Calculated properties

DFT-PBEsol run on Li2AuGa (space group F-43m, cubic) (remark: without LO-TO splitting) finished: highest zone-center phonon frequency = 401 cm-1